First-principles data

Compound & Case & Theory & Remark & Energy of adsorption of the unreacted species (exothermic taken as negative) [eV] & E_rxn (non-interacting reactants to non-interacting products) [eV] & Energy change on going from infinitely separated reactants to surface-bound products, before any desorb [eV] & Desorption energy of the gaseous byproduct [eV] \\
\hline
α-cristobalite SiO2(101) with a single-silanol density of 4.9 nm⁻² & reaction O-SiH2(OH)* + H2O → O-SiH(OH)2* + H2 (co-reactant's ligand exchange; following O-H* + SiH2(NEt2)2 → O-SiH2(NEt2)* + HNEt2 and then O-SiH2(NEt2)* + H2O → O-SiH2(OH)* + HNEt2; the grafted Si is bonded to one O of the surface), periodic cell with a 1.63 nm² cross section & HSE06-D3(BJ)//r2SCAN+rVV10 & not checked against measurements & -0.76 & -1.14 & -1.22 & 0.08 \\